Task: estimate the r2SCAN on HSE06 geometries result for substitutional Zn complexed with Cr in an interstitial position (Zn_{Si}–Cr_{i}) in Si (silicon) (charge +1, spin 3/2, about C3v symmetry, nucleus: Cr with 1 Zn at 2.45 Å and 9 Si at 2.57 to 2.87 Å, part of the defect and with the most spin) (remark: not checked against measurements; may be spin-contaminated).
Answer: quadrupole coupling eQVzz/h of ⁵³Cr 2.28 MHz

Task: estimate the r2SCAN on PBEsol geometries result for Y randomly substituted for Si in orthorhombic YSi (yttrium monosilicide) [No. 63] (6.2 defects per 100 lattice sites, i.e. 12% of the Si sublattice).
Answer: rough share of the projected density of states at the Fermi level (on Y) 92 % and rough share of the projected density of states at the Fermi level (on Si) 8 %

Q: What does DD-PBE0 on HSE06 geometries give for a C dopant on an Al site complexed with a La dopant on an Al site (CAl–LaAl) in α-alumina (charge 0, spin 1/2, about C1 symmetry, nucleus: O with 1 C at 1.34 Å, 2 Al at 1.90 to 2.10 Å and 1 La at 2.19 Å, 1.34 Å from the atom with the most spin)?
A: The isotropic ¹⁷O hyperfine coupling a is -37.4 MHz, the axial ¹⁷O hyperfine coupling b (A∥ = a + 2b) is -13.6 MHz, the quadrupole coupling eQVzz/h of ¹⁷O is -8.54 MHz and the net spin on the atom (in its Voronoi cell) is 0.068 electrons.

Q: What does rev-vdW-DF2//r2SCAN+rVV10 give for the reaction GeH3SiH3(g) → GeH2SiH3* + H* (dissociative adsorption) at two bonded surface atoms (bare Ge and bare Ge) on H-covered Ge(110) surface, apart from the reacting sites (1.36 nm² slab cell) (remark: not checked against measurements)?
A: The adsorption energy before reaction (negative if bound) is -0.38 eV and the reaction energy (from the separated reactants to the product) is -1.43 eV.

Q: What does ωB97M-V//r2SCAN+rVV10 give for the reaction Zn* + Cl* + Htfac(g) → Zn(tfac)* + HCl(g) (tfac = trifluoroacetylacetonate) at a top Zn atom (originally bonded to 4 Cl) on δ-ZnCl2(100) (1.82 nm² cell) (remark: not checked against measurements)?
A: The reaction energy of the ligand's uptake is 0.34 eV.

Q: What does HSE06 ΔSCF on r2SCAN+rVV10 geometries give for a C atom (in a molecule with no bond to the surface; bonded to 2 H, C and As; one of 3 alike) of intact adsorbed AsEt3 on hydroxylated α-cristobalite SiO2(101) (single silanols, 4.9 OH/nm²) (areal coverage of 0.61 per square nanometer) (remark: its lab check passed, but had no case like this)?
A: The core-level C 1s binding energy (from the vacuum level of the adsorbate-free surface, calibrated to one measured line) is 289.99 eV.

Q: What does r2SCAN give for bulk GaSb (F-43m) in which 1.56% of the gallium sites are occupied by tin (impurity density 2.7×10²⁰ cm⁻³) (periodically arranged neutral impurities, cell dimensions from r2SCAN+rVV10 for the undoped crystal, no spin-orbit interaction) (remark: not checked against measurements)?
A: The shift of the valence band edge on doping (aligned at the host's cores) is -0.022 eV, the spectral weight kept by the valence band edge is 100 %, the share of the valence band edge on Sn is 0.3 %, the shift of the conduction band edge on doping (aligned at the host's cores) is -0.037 eV, the spectral weight kept by the conduction band edge is 93 % and the share of the conduction band edge on Sn is 2.5 %.

Q: What does HSE06 on r2SCAN+rVV10 geometries give for wurtzite AlN with 4.17% Nd on the cation sublattice (zero stress, single Al46Nd2N48 SQS, homogeneous polarization switching via the nonpolar h-BN-like phase) (remark: 4f levels left out)?
A: The calculated band gap (at the transition state) is 4.3 eV.

Q: What does LAK on r2SCAN geometries give for a Zn atom (bonded to 4 O at 1.90 to 2.06 Å) (the 2nd highest in coupling of 3 such) in amorphous InZnO_x (In/Zn = 1/1) (quenched sample no. 6, free of defects) (remark: such values missed their lab check; a learned potential made the glass)?
A: The quadrupole coupling C_Q of ⁶⁷Zn is 26.5 MHz.

Q: What does ωB97M-V/SMD//B3LYP-D4 give for the second transition state in the aqueous cleavage of the Si-H bond of SiF3-H by water (helped by H3PO4) (3 further explicit waters, etchant at 1 mol/L, associative path; at this point: Si-H breaks and H transfer)?
A: The Si-H Wiberg bond order (bond to the leaving group) is 0.34, the intrinsic atomic orbital charge on the central Si is 1.97 e and the intrinsic atomic orbital charge on the leaving H is -0.22 e.

Task: estimate the HSE06 result for W on Hf's site near the interface of amorphous HfO2 on amorphous InGaZn4O7 (0.6 Å into the amorphous HfO2 from interface 1, at a site bonded to 5 O) (remark: one site in one model).
Answer: net spin moment (charge state +2) 0.00 μB, length of the W atom's shortest bond, to O (charge state +2) 1.757 Å and intrinsic atomic orbital (IAO) charge of the W atom (charge state +2) 1.99 e

Task: estimate the r2SCAN result for a Ga atom (bonded to 5 O and 1 H; to 5 O without the defect; 1.92 Å from the defect) at an O vacancy holding one H (charge -1; as H on metal; the missing O was bonded to 2 Ga; nearest metals Ga at 1.9 Å, Ga at 2.3 Å, Zn at 2.6 Å, Ga at 2.9 Å and Zn at 3.0 Å) in amorphous indium gallium zinc oxide with an atomic ratio of In:Ga:Zn = 1:4:1 (remark: not checked against measurements; a learned potential made the glass; metals trap two of the electrons, and in HSE06 such forms are almost never as stable as charge +1; without the cell's charged background, about 0.2 eV higher per unit of positive charge; with the core hole its sign may differ).
Answer: initial-state Ga 1s binding-energy shift (relative to its element's mean in the defect-free film) -0.02 eV and initial-state Ga 1s binding-energy shift (relative to the same atom without the defect) 0.01 eV

Q: What does r2SCAN-D4/SMD//B3LYP-D4 give for the aqueous cleavage of the Al-N bond of Al(OH)2(H2O)-NHAl(OH)2(H2O) (a cluster model of AlN) by H2PO4⁻ (3 further explicit waters, etchant at 1 mol/L, a path on which the metal first binds the new group) (remark: this method missed its lab check; includes the metal's uptake of water; the metal may hold too few waters; forms with a further bridge, which can be much lower, were left out)?
A: The Gibbs energy of the first transition state relative to the separated reactants (Al-O forms, 25 °C) is -10.3 kJ/mol and the Gibbs energy of the product complex relative to the separated reactants (25 °C) is -96.9 kJ/mol.

Task: estimate the rev-vdW-DF2 result for the transition state for diffusion of B into the Mo/Si-terminated tetragonal MoSi2(110) surface (1.9 B atoms/nm², between its most stable site on the surface and that up to 2.15 Å deep) (remark: the highest saddle may be that of a move along the surface; the saddle leads to a state with a displaced host atom).
Answer: largest displacement of a host atom 0.94 Å and strain energy of the host lattice 1.20 eV

Task: estimate the PBEsol result for the band of the O-H stretch of OH bonded to three Mg (2 modes per cell) at the reacting site after the step O-H* + Hf(NMe2)4 → O-Hf(NMe2)3* + HNMe2 on MgO(111) surface carrying 13.1 bridging OH groups per nm² (lateral cell size 0.9 nm²) (remark: the product may have lower forms).
Answer: mean length of the stretching bonds 0.967 Å

Task: estimate the r2SCAN + T-matrix and Boltzmann transport result for a Sn dopant on a C site (SnC) in 3C-silicon carbide (charge state +2, 2 unpaired electrons, free-carrier scattering neglected, defect concentration 1 × 10²⁰ cm⁻³, T = 300 K, RTA) (remark: this method missed its lab check on dopants that give free carriers; the defect's scattering is probably a little low; leaves out scattering by the defect's spin or reorientation; may not be converged in the phonon mesh; rough, as its electronic state depends on the k-points).
Answer: phonon frequency (below which 50% of the heat is carried) 1.9 THz and phonon mean free path (below which 50% of the heat is carried) 2100 nm